Calculated properties

GaCu₈ (I4/mmm) was studied in PET-OMat-S (machine-learned potential), where its wavenumber of the lowest-lying optical phonon at the Brillouin zone centre (negative if imaginary) equals 133.9 1/cm.

Pd₂V (Immm) (-2.4% uniaxial strain along [001]) was studied in DFT (r2SCAN), where its wavenumber of the lowest-lying optical phonon at the Brillouin zone centre (negative if imaginary) equals 136.1 1/cm.

Sn₂Cu (Pnnm) was studied in MACE-MPA-0 (machine-learned potential) (remark: doubtful: it relaxed to a cell whose proportions differ from the given one's by over 8%), where its wavenumber of the lowest-lying optical phonon at the Brillouin zone centre (negative if imaginary) equals 43.21 1/cm.

In₄N₃Sb (P3m1) was studied in PET-OMat-S (machine-learned potential), where its wavenumber of the lowest-lying optical phonon at the Brillouin zone centre (negative if imaginary) equals 22.79 1/cm.

Mg₃Sr₂O₅ (Immm) was studied in hybrid DFT (HSE06), where its wavenumber of the lowest-lying optical phonon at the Brillouin zone centre (negative if imaginary) equals -102.3 1/cm.

ScIr2RhB2 (Cmmm) was studied in hybrid DFT (HSE06), where its wavenumber of the lowest-lying optical phonon at the Brillouin zone centre (negative if imaginary) equals -47.34 1/cm.

Within DFT (PBEsol), Al₃InAsSb₃ (R3m) (on the lattice of InAl3PSb3) is found to have a wavenumber of the lowest-lying optical phonon at the Brillouin zone centre (negative if imaginary) of 35.30 1/cm.

Within MACE-MPA-0 (machine-learned potential), Zn₄MgSeTe₄ (Imm2) is found to have a wavenumber of the lowest-lying optical phonon at the Brillouin zone centre (negative if imaginary) of 39.87 1/cm.

Within DFT (r2SCAN), CdAg₂GeS₂Se₂ (Fmm2) is found to have a wavenumber of the lowest-lying optical phonon at the Brillouin zone centre (negative if imaginary) of 27.93 1/cm, a mean κ_lat (T = 300 K) of 0.598 W/(m K) and a directionally averaged lattice thermal conductivity at 300 K without isotope scattering of 0.602 W/(m K).

Within DFT (r2SCAN), Pd₄S (tetrapalladium sulfide) (P-42₁c) (+1% uniaxial strain along [110]) is found to have a wavenumber of the lowest-lying optical phonon at the Brillouin zone centre (negative if imaginary) of 53.15 1/cm.

Within DFT (r2SCAN), Bi₂S₃ (bismuth(III) sulfide) (R-3c) (+1.6% uniaxial strain along [0001], other dimensions held) is found to have a wavenumber of the lowest-lying optical phonon at the Brillouin zone centre (negative if imaginary) of 33.51 1/cm.

Within PET-OMat-S+D3(BJ) (machine-learned potential), MgAs₂ (I4₁22) is found to have a wavenumber of the lowest-lying optical phonon at the Brillouin zone centre (negative if imaginary) of 62.42 1/cm, a mean κ_lat (T = 300 K) of 3.522 W/(m K), a 300 K lattice thermal conductivity (LTC) transverse to the c axis of 2.984 W/(m K), a lattice thermal conductivity in the c direction at 300 K of 4.598 W/(m K) and a directionally averaged lattice thermal conductivity at 300 K without isotope scattering of 3.541 W/(m K).

BiLa₃Sc₄O₁₂ (P1) (-2% biaxial strain in the (001) plane) was studied in DFT (r2SCAN), where its wavenumber of the lowest-lying optical phonon at the Brillouin zone centre (negative if imaginary) equals 48.04 1/cm, its average ε∞ equals 4.919 and its static refractive index n(0) averaged over directions equals 2.218.

Within DFT (LDA), AuSn (P21/m) is found to have a wavenumber of the lowest-lying optical phonon at the Brillouin zone centre (negative if imaginary) of 49.35 1/cm.

CsCl-type ruthenium aluminide (+1.5% shear strain between [001] and [110]) was studied in hybrid DFT (HSE06), where its wavenumber of the lowest-lying optical phonon at the Brillouin zone centre (negative if imaginary) equals 306.9 1/cm.

GeBi₂Te₄ (R-3m) (on the lattice of SnBi2Te4) was studied in GFN1-xTB (tight binding), where its wavenumber of the lowest-lying optical phonon at the Brillouin zone centre (negative if imaginary) equals -150.4 1/cm.